Compound	Space group	Functional	Remark	Energy of mixing from SrLaNaSSe2 and SrLaLiSSe2 in the Cmcm structure [meV/atom]
ordered SrLaNa<sub>0.5</sub>Li<sub>0.5</sub>SSe<sub>2</sub>	Amm2, #38	PET-OMat-S (machine-learned potential)	doubtful: the cell and its end members may not have kept one structure	1.182